Calculated properties

* Mg₃₀CoAlO₃₂ (P4/mmm, no. 123): r2SCAN+U mean Bader basin volume (Mg) 4.4 Å³, mean Bader basin volume (Co) 10.9 Å³, mean Bader basin volume (Al) 3.3 Å³, mean Bader basin volume (O) 13.9 Å³
* CsNb₂PS₁₀ (Pc, no. 7): r2SCAN+rVV10 mean Bader basin volume (Cs) 37.8 Å³, mean Bader basin volume (Nb) 12.1 Å³, mean Bader basin volume (P) 9.7 Å³, mean Bader basin volume (S) 26.9 Å³
* CeRuIn2 (Cmcm): DFT-r2SCAN mean Bader basin volume (Ce) 22.0 Å³, mean Bader basin volume (Ru) 22.1 Å³, mean Bader basin volume (In) 22.9 Å³
* Ra2SrPuO6 (P21/c): r2SCAN+U mean Bader basin volume (Ra) 27.8 Å³, mean Bader basin volume (Sr) 15.9 Å³, mean Bader basin volume (Pu) 13.6 Å³, mean Bader basin volume (O) 15.4 Å³
* Mg₃Au₄Ga (P4/mmm, no. 123): DFT-r2SCAN mean Bader basin volume (Mg) 5.6 Å³, mean Bader basin volume (Au) 26.7 Å³, mean Bader basin volume (Ga) 14.2 Å³
* Bi₂AmO₄Br (P4/mmm, no. 123): DFT-r2SCAN mean Bader basin volume (Bi) 20.4 Å³, mean Bader basin volume (Am) 16.9 Å³, mean Bader basin volume (O) 13.2 Å³, mean Bader basin volume (Br) 33.3 Å³
* Pd₄Si (Fdd2, no. 43): DFT-r2SCAN mean Bader basin volume (Pd) 16.9 Å³, mean Bader basin volume (Si) 8.6 Å³
* Sr₄La₂Sb₃O₂ (I4/mmm, no. 139): r2SCAN+rVV10 mean Bader basin volume (Sr) 19.2 Å³, mean Bader basin volume (La) 26.0 Å³, mean Bader basin volume (Sb) 52.3 Å³, mean Bader basin volume (O) 16.9 Å³
* Hf3MoAl8 (R3m): DFT-r2SCAN mean Bader basin volume (Hf) 16.7 Å³, mean Bader basin volume (Mo) 21.7 Å³, mean Bader basin volume (Al) 15.7 Å³
* C₁₈H₁₀FeN₆Ni (Pnnm, no. 58): r2SCAN+rVV10 mean Bader basin volume (Fe) 7.6 Å³, mean Bader basin volume (Ni) 12.6 Å³, mean Bader basin volume (C) 11.7 Å³, mean Bader basin volume (N) 15.5 Å³, mean Bader basin volume (H) 6.5 Å³
* CsWAsO₆ (Ima2, no. 46): DFT-r2SCAN mean Bader basin volume (Cs) 32.1 Å³, mean Bader basin volume (W) 8.7 Å³, mean Bader basin volume (As) 5.7 Å³, mean Bader basin volume (O) 12.7 Å³
* C₁₀H₆OS₂ (P2₁2₁2₁, no. 19): r2SCAN+rVV10 mean Bader basin volume (C) 11.2 Å³, mean Bader basin volume (H) 6.5 Å³, mean Bader basin volume (O) 13.6 Å³, mean Bader basin volume (S) 26.2 Å³
* C4H14Br4N2Sn (P21/c): r2SCAN+rVV10 mean Bader basin volume (N) 10.1 Å³, mean Bader basin volume (H) 6.1 Å³, mean Bader basin volume (Sn) 13.7 Å³, mean Bader basin volume (C) 9.0 Å³, mean Bader basin volume (Br) 38.4 Å³
* Mg₂NiRuGe₂ (Ibam, no. 72): DFT-r2SCAN mean Bader basin volume (Mg) 6.4 Å³, mean Bader basin volume (Ni) 14.7 Å³, mean Bader basin volume (Ru) 19.9 Å³, mean Bader basin volume (Ge) 25.6 Å³
* Tl₃Cr₂UTe₆ (C2/m, no. 12): r2SCAN+rVV10 mean Bader basin volume (Tl) 31.2 Å³, mean Bader basin volume (Cr) 13.3 Å³, mean Bader basin volume (U) 23.1 Å³, mean Bader basin volume (Te) 37.2 Å³
* Cu₃Sn₃S₈ (R3̄m, no. 166): DFT-r2SCAN mean Bader basin volume (Cu) 13.3 Å³, mean Bader basin volume (Sn) 14.6 Å³, mean Bader basin volume (S) 24.1 Å³
* Y₂MgNiO₆ (P2₁/c, no. 14): r2SCAN+U mean Bader basin volume (Y) 11.9 Å³, mean Bader basin volume (Mg) 4.3 Å³, mean Bader basin volume (Ni) 6.5 Å³, mean Bader basin volume (O) 12.0 Å³
* LaTiNbO₆ (P3̄1c, no. 163): DFT-r2SCAN mean Bader basin volume (La) 19.2 Å³, mean Bader basin volume (Ti) 6.8 Å³, mean Bader basin volume (Nb) 8.8 Å³, mean Bader basin volume (O) 14.5 Å³
* PuTcB₄ (Pbam, no. 55): DFT-r2SCAN mean Bader basin volume (Pu) 16.6 Å³, mean Bader basin volume (Tc) 13.2 Å³, mean Bader basin volume (B) 8.2 Å³
* Tm₃Cu₄Sn₄ (Immm, no. 71): DFT-r2SCAN mean Bader basin volume (Tm) 16.6 Å³, mean Bader basin volume (Cu) 16.0 Å³, mean Bader basin volume (Sn) 26.4 Å³
* Y₂Pd₅Zn₂In (P4/mbm, no. 127): DFT-r2SCAN mean Bader basin volume (Y) 15.1 Å³, mean Bader basin volume (Pd) 20.6 Å³, mean Bader basin volume (Zn) 12.8 Å³, mean Bader basin volume (In) 18.7 Å³
* C₁₆H₁₅F₆N₂P (P1̄, no. 2): r2SCAN+rVV10 mean Bader basin volume (C) 10.6 Å³, mean Bader basin volume (H) 6.2 Å³, mean Bader basin volume (P) 2.2 Å³, mean Bader basin volume (N) 11.1 Å³, mean Bader basin volume (F) 15.0 Å³
* Mn₂FeSnO₆ (P1, no. 1): r2SCAN+U mean Bader basin volume (Mn) 8.9 Å³, mean Bader basin volume (Fe) 8.0 Å³, mean Bader basin volume (Sn) 10.2 Å³, mean Bader basin volume (O) 12.4 Å³
* Rb₈Sb₂Po (Immm, no. 71): r2SCAN+rVV10 mean Bader basin volume (Rb) 33.1 Å³, mean Bader basin volume (Sb) 73.7 Å³, mean Bader basin volume (Po) 75.0 Å³
* La₂Pt₄GaGe₃ (P4̄m2, no. 115): DFT-r2SCAN mean Bader basin volume (La) 20.9 Å³, mean Bader basin volume (Pt) 23.0 Å³, mean Bader basin volume (Ga) 13.9 Å³, mean Bader basin volume (Ge) 15.5 Å³
* Hg3OsF6 (C2/m): r2SCAN+rVV10 mean Bader basin volume (Hg) 22.4 Å³, mean Bader basin volume (Os) 10.4 Å³, mean Bader basin volume (F) 14.0 Å³
* Pd4BiSe (Imma): DFT-r2SCAN mean Bader basin volume (Pd) 17.0 Å³, mean Bader basin volume (Bi) 21.3 Å³, mean Bader basin volume (Se) 17.8 Å³
* C₁₀H₁₈N₂O₃ (P2₁, no. 4): r2SCAN+rVV10 mean Bader basin volume (C) 7.6 Å³, mean Bader basin volume (H) 6.4 Å³, mean Bader basin volume (O) 15.5 Å³, mean Bader basin volume (N) 11.1 Å³
* Ti₃Zn (Pm3̄m, no. 221): DFT-r2SCAN mean Bader basin volume (Ti) 14.3 Å³, mean Bader basin volume (Zn) 21.6 Å³
* DyCo(CN)₆·4H₂O (Cmcm, no. 63): r2SCAN+rVV10 mean Bader basin volume (Dy) 13.2 Å³, mean Bader basin volume (Co) 7.7 Å³, mean Bader basin volume (C) 10.3 Å³, mean Bader basin volume (O) 18.8 Å³, mean Bader basin volume (N) 19.8 Å³, mean Bader basin volume (H) 2.1 Å³
* KSbB2O6 (Cc): DFT-r2SCAN mean Bader basin volume (K) 18.9 Å³, mean Bader basin volume (Sb) 8.8 Å³, mean Bader basin volume (B) 1.6 Å³, mean Bader basin volume (O) 15.4 Å³
* CrTi₃Se₆ (R3̄, no. 148): DFT-r2SCAN mean Bader basin volume (Cr) 11.4 Å³, mean Bader basin volume (Ti) 9.9 Å³, mean Bader basin volume (Se) 27.4 Å³